Calculated properties

LAK ΔSCF on r2SCAN geometries run on amorphous In-Ga oxide (In:Ga = 1:2), O atom (of a hydroxyl; neighbours Ga at 1.96 Å (which has 4 O), Ga at 2.23 Å (5 O), In at 2.38 Å (6 O); H at 0.970 Å; 0.97 Å from the defect) at an O vacancy holding two H (charge +2; as one H on metal and a hydroxyl; the missing O was bonded to 3 Ga; nearest metals Ga at 1.8 Å, Ga at 2.3 Å, Ga at 2.7 Å, Ga at 3.0 Å and Ga at 3.0 Å) (remark: a learned potential made the glass; without the cell's charged background, about 0.2 eV higher per unit of positive charge) finished: ΔBE(O 1s) relative to the O mean in the defect-free film = 1.55 eV
RPBE on r2SCAN geometries run on Ta4N5 (space group I4/m), Zn impurity, chemical-potential range limited by precipitation of the pure elements or by vacancies forming spontaneously, without other compounds as competing phases (remark: not checked against measurements) finished: equilibrium interstitial diffusion activation energy Q in the Ta-rich limit, measured from its lowest-energy site = 5.28 eV, equilibrium interstitial diffusion activation energy Q in the N-rich limit, measured from its lowest-energy site = 6.32 eV
rev-vdW-DF2 run on (0001)-oriented β-Si3N4 with 6.0 NH2 and 6.0 NH surface species per nm², band of the twist of NH2 bonded to Hf and Si (mixed with the rock of NH2 bonded to Hf and Si; the lower in wavenumber of 2 such; 2 modes per cell) at the reacting site after the step N-HfCl3* + N2H4 → N-HfCl2(NHNH2)* + HCl (earlier: HfCl4 binds at N-H and loses Cl as HCl), 1.5 nm² surface cell (remark: such values missed their lab check in r2SCAN+rVV10; the product may have lower forms) finished: intensity-weighted average harmonic wavenumber = 866 1/cm
r2SCAN+rVV10 run on a parallel bilayer of CdI2-type ZnCl2 on HfS2 in AbC CaB stacking, sites lettered from the bottom, anions in capitals, strained to a common lattice (remark: not checked against measurements) finished: energy difference ΔE from the AbC AbC configuration = 58.73 meV per unit cell, van der Waals gap (distance between facing atomic planes) = 3.636 Å, potential step (top vacuum minus bottom vacuum) = 80.7 mV
rev-vdW-DF2 run on bare Rh(111), band of the symmetric Mo-O stretch of O bonded to Mo and Rh (one mode per cell) at the reacting site after the step MoO2Cl2 → MoO2Cl* + Cl*, 1.0 nm² cell (remark: such values missed their lab check in r2SCAN+rVV10; the product may have lower forms) finished: harmonic vibrational wavenumber ν̃ = 799 1/cm
G0W0@ωB97X-D3(BJ)//ωB97X-D3(BJ) run on gaseous WCl5(NH2), name: amidopentachlorotungsten (remark: not checked against measurements) finished: IE of occupied level 7, numbered from the top with degenerate levels merged = 13.2 eV, IE of occupied level 8, numbered from the top with degenerate levels merged = 13.3 eV, IE of occupied level 9, numbered from the top with degenerate levels merged = 14.0 eV, IE of occupied level 10, numbered from the top with degenerate levels merged = 14.6 eV, IE of occupied level 11, numbered from the top with degenerate levels merged = 15.2 eV, IE of occupied level 12, numbered from the top with degenerate levels merged = 16.3 eV
RPBE on r2SCAN geometries run on fluorinated wurtzite ZnO(0001), with 5.6 bridging F per nm², recoil ejection of Zn from the surface, Zn kicked along the outward surface normal, bonded by 3 Zn-O and 2 Zn-F bonds, 1.10 Å beneath the topmost atom, 1.08 nm² supercell, T = 0 K (remark: not checked against measurements) finished: neutral Zn removal energy at frozen geometry = 6.30 eV
r2SCAN run on amorphous gallium zinc oxide with an atomic Ga:Zn ratio of 1:2, O atom (bonded to 3 Zn; 2.81 Å from the defect) at interstitial H (charge -1; as a hydroxyl; nearest metals Ga at 2.5 Å, Zn at 2.6 Å, Zn at 2.7 Å, Zn at 2.8 Å and Ga at 2.8 Å) (remark: not checked against measurements; a learned potential made the glass; metals trap two of the electrons, and in HSE06 such forms are almost never as stable as charge +1; without the cell's charged background, about 0.2 eV higher per unit of positive charge; with the core hole its sign may differ) finished: initial-state chemical shift of the O 1s binding energy from its mean in the defect-free film = -0.39 eV, initial-state ΔBE(O 1s) vs. the same atom without the defect = 0.10 eV
BEEF-vdW on rev-vdW-DF2 geometries run on bare ZrN(100) surface, ordered monolayer of the amine C18H39N (R-NH2 → RNH2*, R = octadecyl), packing density 3.18 molecules/nm², 1 per supercell (remark: not checked against measurements) finished: reaction energy per molecule relative to the uncoated surface and gas-phase molecules (negative = favorable) = -1.79 eV, work function of the surface without the monolayer = 2.71 eV
HSE06 on r2SCAN geometries run on amorphous gallium zinc oxide with an atomic Ga:Zn ratio of 5:1, Ga atom (bonded to 4 O; 3.91 Å from the defect) (the higher in coupling of 2 such) at interstitial H (charge -1; as H on metal; nearest metals Ga at 1.6 Å, Ga at 1.7 Å, Ga at 2.8 Å, Ga at 3.0 Å and Ga at 3.1 Å) (remark: such values missed their lab check; a learned potential made the glass; usually not the lowest form at this charge) finished: ⁷¹Ga C_Q = 24.3 MHz
RPBE on r2SCAN geometries run on Sb2Te3, recoiling Te atom, tetradymite structure, bonded to 6 Sb, 140-atom cell at 0 K, at r2SCAN+rVV10's lattice, kicked about 3° off [11-20], 45° from pointing at a bonded neighbour, on a line that passes 0.2 Å from the Te atom 4.3 Å ahead, one trajectory after a recoil of 22.6 eV (remark: not checked against measurements) finished: excess potential energy ΔE_pot over the pristine lattice at the trajectory's highest-energy snapshot = 13.93 eV
BEEF-vdW on rev-vdW-DF2 geometries run on bare GaN(10-10) surface, ordered monolayer of the carboxylic acid C13H26O2 (R-COOH → RCOO* + H*, R = dodecyl, H* on a surface anion), packing density 3.04 molecules/nm², 1 per supercell (remark: not checked against measurements) finished: reaction energy per molecule relative to the uncoated surface and gas-phase molecules (negative = favorable) = -3.94 eV